Calculated properties

Ga₃NPSb (Imm2) / PET-MAD-S 1.6 (machine-learned potential) / volume: 19.3 A^3/atom
CuSTeY (P2₁/c), (010) face, 11.0 Å film / HSE06 / CBM depth below vacuum: 4.50 eV
AtO₆RhSr (P312), Srᵢ[0] defect, 27-atom cell / HSE06 / calculated widest gap in the density of states around EF: 1.839 eV / calculated gap between the highest occupied and lowest unoccupied levels: 0.000 eV
PrCu2Ge2 (I4/mmm) / SevenNet-l3i5 (machine-learned potential) / enthalpy of formation: -0.55 eV/atom
O₆ScSr₂Zr (P2₁/c), (010) face, 5.8 Å film / HISS / D(E) averaged from about 0.2 eV below to about 0.2 eV above EF: 0.562 states/eV per atom
Cd3Hg2Te5 (Imm2) / r2SCAN+D3(BJ) / direction-averaged hole mass mh (harmonic mean): 0.116 m_0
S₂SeTe₃Zn₆ (Cm), Se(Te)[0] defect (site 2 of 3), 36-atom cell, from the pure elements / HSE06 (remark: doubtful: it includes the strain energy of another functional's geometry) / defect formation enthalpy ΔHf: -0.62 eV
AgInMg₂Se₄ (I4̄2m), Ga(In) defect, 1 in 5 / PET-OMat-S (machine-learned potential) / substitutional energy: -0.08 eV
Ni₄Ti (I4/m) / PBEsol / lowest q = 0 optical phonon frequency ν_opt (minus sign if imaginary): 169.7 cm^-1
Sr2Au4Ge3As (P-4m2), neutral Ge vacancy (4-fold site), 30-atom cell, from the pure elements / r2SCAN+SOC / defect formation enthalpy ΔHf: -0.01 eV
AsKRb₂ (P6₃/mmc), (0001) face, 10.7 Å film / LDA (remark: doubtful: it includes the strain energy of another functional's geometry) / E_surf: 0.23 J/m2
palladium silicide (P31m), Cd(Pd) defect (11-fold site), 1 in 18 / LDA (remark: doubtful: it includes the strain energy of another functional's geometry) / substitutional energy: 1.18 eV
ILaPt (P3̄m1), 2D form, 1 layer / mBEEF / CBM depth below vacuum: 4.20 eV
Pd₅V₃ (Cmmm), Nb(V) defect (next to 8 Pd and 4 V), 1 in 12 / PET-OMat-S (machine-learned potential) / substitutional energy: -0.02 eV
MgCd7Si4 (P-43m) / MS-PBEl / enthalpy of formation: 0.22 eV/atom
Ag₅Se (P6̄2m) / r2SCAN / volume: 18.1 A^3/atom
S₃SeTaTl₃ (R3m), V(Tl)[0] defect, 32-atom cell, from the pure elements / HSE06 (remark: doubtful: it includes the strain energy of another functional's geometry) / defect formation enthalpy ΔHf: 2.18 eV
Ag₂Al₉Cu₂Ni₂ (P3m1), V(Ni)[0] defect (site 2 of 2), 45-atom cell / r2SCAN / mean radial shift ⟨Δr⟩ of the defect's first neighbours (negative if inward): -0.017 angstrom / greatest distance moved by any host atom: 0.188 angstrom
Br₆Ca₂Pb (P3̄1m), (101̄1) face, 9.0 Å film / HSE06 / average nearest-neighbor distance ⟨dNN⟩: 2.845 angstrom / height difference between the highest and lowest nuclei in the film: 8.062 angstrom / shortest interatomic distance: 2.772 angstrom
CaCd₂Cs₂S₄ (C2/m), (010) face, 6.3 Å film / HSE12 (remark: doubtful: the cell's symmetry or starting geometry may have kept it from a lower structure) / calculated energy gap: 2.19 eV
Ga₂InMg₉ (P4/mmm), Ge(Ga) defect, 25% Ge / HLE17 / D(E) averaged from about 0.4 eV below to about 0.4 eV above EF: 0.389 states/eV per atom
MnPt4Co2Ni2 (Immm) / r2SCAN / total magnetic moment per atom: 1.13 μB/atom
tin niobate (C2/c), Zr(Nb) defect, 25% Zr / optB86b-vdW (remark: doubtful: the moment doesn't fit the electron count, so bands are partly filled on this k-mesh) / cell spin magnetic moment: 0.875 μ_B / maximum spin magnetic moment on a single atom: 0.285 μ_B
Pd2Sn (Pnma), Ga substituting for Sn, 1 in 8 / PBEsol / substitutional energy: -0.25 eV
C₆Ta₂V₃W (C2/m), Ta(V)[0] defect (site 2 of 2), 24-atom cell / r2SCAN / mean radial shift ⟨Δr⟩ of the defect's first neighbours (negative if inward): 0.042 angstrom / greatest distance moved by any host atom: 0.127 angstrom
Pb4S3Se (P21/m), (100) surface, 7.9 Å film / LDA / CBM depth below vacuum: 3.73 eV
Fe₉Hf₂Sc (R3̄m), V(Hf)[0] defect, 36-atom cell, from the pure elements / r2SCAN / defect formation enthalpy ΔHf: 4.34 eV
Sr2GeTe4 (Ama2), neutral Te vacancy (site 2 of 3), 28-atom cell, from the pure elements / HSE06 / defect formation enthalpy ΔHf: 1.66 eV
Ag6InAu (Pmm2) / HSE06 (remark: doubtful: it includes the strain energy of another functional's geometry) / formation energy referenced to the Pmmn phases of Ag₃In and Ag₃Au: -2.013 meV per atom
Ag₂AlPd₂ (I4/mmm), (110) face, 4.1 Å film / HSEsol / workfunction: 4.60 eV
silver nitrate (P2₁2₁2), (001) face, 20.4 Å film / HSE06 / ionization potential: 7.63 eV
AuBaBiPtSb (P2₁/m), (010) face, 7.2 Å film / r2SCAN / average nearest-neighbor distance ⟨dNN⟩: 2.876 angstrom / height difference between the highest and lowest nuclei in the film: 5.366 angstrom / shortest interatomic distance: 2.572 angstrom